First-principles data

Calculations on a C atom (bonded to 2 H, N and C; one of 2 alike) of intact adsorbed HNEt2 on bare Si(100) p(2×2) surface with tilted dimers (adsorbed at a surface density of 0.85 × 10¹⁴ per cm²) with r2SCAN+rVV10 yield a bond length C-H of 1.09 Å, a bond length C-N of 1.50 Å, a bond length C-C of 1.51 Å and a height above the adsorbate-free surface's top heavy atom of 1.4 Å.
Calculations on a C atom (bonded to 2 H, C and Zn, and to Hf of the surface) of intact adsorbed ZnEt2 on bare (-111) surface of monoclinic HfO2 (adsorbed at a surface density of 0.76 × 10¹⁴ per cm²) with r2SCAN+rVV10 yield a bond length C-H of 1.10 Å, a bond length C-C of 1.53 Å, a bond length C-Zn of 2.03 Å, a bond length C-Hf (to the surface) of 2.76 Å and a height above the adsorbate-free surface's top heavy atom of 1.8 Å.
Calculations on a C atom (bonded to H, 2 C and Hf; one of 10 alike) of intact adsorbed HfCp2Cl2 on uncovered (110) face of molybdenum (adsorbed at a surface density of 0.89 × 10¹⁴ per cm²) with r2SCAN+rVV10 (remark: at best metastable, as a reacted form is lower) yield a bond length C-H of 1.08 Å, a shortest bond length C-C of 1.41 Å, a longest bond length C-C of 1.42 Å, a bond length C-Hf of 2.52 Å and a height above the adsorbate-free surface's top heavy atom of 4.1 Å.
With r2SCAN+rVV10, we obtain for a C atom (in a molecule with no bond to the surface; bonded to 3 H and C) of intact adsorbed HexSH on α-cristobalite SiO2(101) with 4.9 Q³ silanols/nm² (adsorbed at a surface density of 0.61 × 10¹⁴ per cm²) a bond length C-H of 1.09 Å, a bond length C-C of 1.52 Å and a height above the adsorbate-free surface's top heavy atom of 1.3 Å.
With r2SCAN+rVV10, we obtain for a C atom (bonded to H and 2 C, and to Rh of the surface; one of 2 alike) of intact adsorbed pyrrole on bare Rh(111) (coverage 1.01 per nm²) a bond length C-H of 1.08 Å, a shortest bond length C-C of 1.43 Å, a longest bond length C-C of 1.47 Å, a bond length C-Rh (to the surface) of 2.16 Å and a height above the adsorbate-free surface's top heavy atom of 2.2 Å.
Calculations on a C atom (bonded to 2 H, C and Ru) of intact adsorbed RuCpEt(CO)2 on a-Al2O3 with OH coverage of 7.2 nm⁻² (adsorbed at a surface density of 0.90 × 10¹⁴ per cm²) with r2SCAN+rVV10 (remark: one small patch, and a learned potential made the glass; the surface is metastable, as it has a lower form) yield a bond length C-H of 1.09 Å, a bond length C-C of 1.52 Å, a bond length C-Ru of 2.17 Å and a height above the adsorbate-free surface's top heavy atom of 0.8 Å.
With r2SCAN+rVV10, we obtain for a C atom (bonded to 3 H and C; one of 3 alike) of gaseous tert-butanol (tBuOH) (gas phase, single molecule) a bond length C-H of 1.09 Å and a bond length C-C of 1.53 Å.
Calculations on a C atom (in C5HF6O2; bonded to H and 2 C) of reacted hexafluoroacetylacetone (enol) (split into C5HF6O2 (on Ga) and H (on O)) on amorphous InGaZnO4 with 6.9 OH per nm² (coverage 0.86 per nm²) with r2SCAN+rVV10 (remark: one small patch, and a learned potential made the glass; the surface is metastable, as it has a lower form; other products may be lower) yield a bond length C-H of 1.08 Å, a shortest bond length C-C of 1.38 Å, a longest bond length C-C of 1.41 Å and a height above the adsorbate-free surface's top heavy atom of 1.7 Å.
With r2SCAN+rVV10, we obtain for a C atom (bonded to 3 H and Si; C-Si 1.86 Å; one of 4 alike) of intact adsorbed SiMe3(NHSiMe3) on (2×2)-O/Ru(0001) (0.25 ML, hcp hollow) (adsorbed at a surface density of 0.99 × 10¹⁴ per cm²) a bond length C-H of 1.09 Å and a height above the adsorbate-free surface's top heavy atom of 3.2 Å.
Calculations on a C atom (in C3H9Si; bonded to 3 H and Si; one of 3 alike) of reacted SiMe3Cl (split into C3H9Si (on O) and Cl (on Ir)) on Ir(111) with one fcc-bound O atom per four top-layer Ir atoms (2×2 periodicity) (adsorbed at a surface density of 0.98 × 10¹⁴ per cm²) with r2SCAN+rVV10 (remark: other products may be lower) yield a bond length C-H of 1.09 Å, a bond length C-Si of 1.85 Å and a height above the adsorbate-free surface's top heavy atom of 2.5 Å.
With r2SCAN+rVV10, we obtain for a C atom (bonded to H, O and 2 C) of intact adsorbed iPrOH on uncovered (110) face of tungsten (adsorbed at a surface density of 0.88 × 10¹⁴ per cm²) a bond length C-H of 1.09 Å, a bond length C-O of 1.47 Å, a bond length C-C of 1.51 Å and a height above the adsorbate-free surface's top heavy atom of 3.4 Å.
Calculations on a C atom (in C3H10AlN; bonded to 3 H and N; one of 3 alike) of reacted AlH3(NMe3) (split into C3H11AlN (on Co and Si) and H (on Co)) on clean Si-Co-Si trilayer-terminated CoSi2(111) (adsorbed at a surface density of 0.91 × 10¹⁴ per cm²) with r2SCAN+rVV10 (remark: other products may be lower) yield a bond length C-H of 1.09 Å, a bond length C-N of 1.48 Å and a height above the adsorbate-free surface's top heavy atom of 3.7 Å.
With r2SCAN+rVV10, we obtain for a C atom (bonded to 3 H and Si; one of 3 alike) of gaseous ethoxytrimethylsilane (SiMe3(OEt)) (isolated molecule) a bond length C-H of 1.09 Å and a bond length C-Si of 1.87 Å.
Calculations on a C atom (bonded to 3 H and C; one of 5 alike) of gaseous pentaethoxoniobium (Nb(OEt)5) (gas phase, single molecule) with r2SCAN+rVV10 yield a bond length C-H of 1.09 Å and a bond length C-C of 1.52 Å.
Calculations on a C atom (bonded to H and 2 C; one of 3 alike) of intact adsorbed (benzene)(1,3-cyclohexadiene)ruthenium on clean TiN(100) surface (adsorbed at a surface density of 0.86 × 10¹⁴ per cm²) with r2SCAN+rVV10 (remark: partly dissociated, with a bond stretched by over 18%) yield a bond length C-H of 1.09 Å, a shortest bond length C-C of 1.37 Å, a longest bond length C-C of 1.44 Å and a height above the adsorbate-free surface's top heavy atom of 2.9 Å.
Calculations on a C atom (bonded to H and 2 C, and to Ti of the surface; one of 2 alike) of intact adsorbed thiophene on bare (001) surface of C54-TiSi2 (adsorbed at a surface density of 0.64 × 10¹⁴ per cm²) with r2SCAN+rVV10 (remark: the thin slab distorts; the surface is metastable, as it has a lower form) yield a bond length C-H of 1.08 Å, a shortest bond length C-C of 1.36 Å, a longest bond length C-C of 1.49 Å, a bond length C-Ti (to the surface) of 2.66 Å and a height above the adsorbate-free surface's top heavy atom of 2.4 Å.
Calculations on a C atom (bonded to H, O and C) of intact adsorbed benzaldehyde on uncovered (111) face of copper (adsorbed at a surface density of 1.14 × 10¹⁴ per cm²) with r2SCAN+rVV10 yield a bond length C-H of 1.11 Å, a bond length C-O of 1.27 Å, a bond length C-C of 1.44 Å and a height above the adsorbate-free surface's top heavy atom of 2.1 Å.
Calculations on a C atom (in CH3In; bonded to 3 H and In) of reacted InMe3 (split into CH3In (on Co) and 2 × CH3 (on Co)) on bare Co(0001) (coverage 1.19 per nm²) with r2SCAN+rVV10 (remark: other products may be lower) yield a bond length C-H of 1.09 Å, a bond length C-In of 2.15 Å and a height above the adsorbate-free surface's top heavy atom of 4.3 Å.
With r2SCAN+rVV10, we obtain for a C atom (in C3H9Si; bonded to 3 H and Si; one of 3 alike) of the adsorbed product of the step O-H* + SiMe3(NMe2) → O-SiMe3* + HNMe2 on (111) facet of MgO, hydroxylated to 13.1 bridging OH per nm² (adsorbed at a surface density of 1.09 × 10¹⁴ per cm²) (remark: the product may have lower forms) a bond length C-H of 1.09 Å, a bond length C-Si of 1.89 Å and a height above the adsorbate-free surface's top heavy atom of 2.7 Å.
Calculations on a C atom (bonded to H, N and C; one of 2 alike) of intact adsorbed pyridine on uncovered (111) face of aluminum (adsorbed at a surface density of 0.91 × 10¹⁴ per cm²) with r2SCAN+rVV10 yield a bond length C-H of 1.09 Å, a bond length C-N of 1.35 Å, a bond length C-C of 1.38 Å and a height above the adsorbate-free surface's top heavy atom of 3.2 Å.
Calculations on a C atom (in C6H19HfN4; bonded to 2 H, N and C; one of 2 alike) of the adsorbed product of the step N-Hf(NEtMe)3* + N2H4 → N-Hf(NEtMe)2(NHNH2)* + HNEtMe (earlier: Hf(NEtMe)4 binds at N-H and loses NEtMe as HNEtMe) on (0001) surface of β-Si3N4 with NH2 and NH coverages of 6.0 and 6.0 nm⁻² (adsorbed at a surface density of 0.67 × 10¹⁴ per cm²) with r2SCAN+rVV10 (remark: the product may have lower forms) yield a bond length C-H of 1.10 Å, a bond length C-N of 1.45 Å, a bond length C-C of 1.53 Å and a height above the adsorbate-free surface's top heavy atom of 2.8 Å.
With r2SCAN+rVV10, we obtain for a C atom (in C6H4N3; bonded to H and 2 C; one of 4 alike) of reacted benzotriazole (split into C6H4N3 (on Zr) and H (on O)) on OH-terminated m-ZrO2(-111) (4.5 bridging OH nm⁻²) (adsorbed at a surface density of 0.75 × 10¹⁴ per cm²) (remark: other products may be lower) a bond length C-H of 1.08 Å, a shortest bond length C-C of 1.38 Å, a longest bond length C-C of 1.42 Å and a height above the adsorbate-free surface's top heavy atom of 3.9 Å.
With r2SCAN+rVV10, we obtain for a C atom (in C8H10O2Ru; bonded to 2 H, C and Ru; one of 2 alike) of reacted tricarbonyl(2,3-dimethylbutadiene)ruthenium (split into C8H10O2Ru (on Al and Ru) and CO (on Ru)) on clean RuAl(110) surface (adsorbed at a surface density of 1.00 × 10¹⁴ per cm²) (remark: other products may be lower) a bond length C-H of 1.08 Å, a bond length C-C of 1.41 Å, a bond length C-Ru of 2.20 Å and a height above the adsorbate-free surface's top heavy atom of 4.1 Å.
Calculations on C on O's site next to interstitial H in beta-Ga2O3 (C2/m) (charge +3, at a 3-fold site of O, C1 but nearly Cs symmetry) with RPBE at r2SCAN's lattice yield a bond length C-H (at the defect) of 1.094 Å.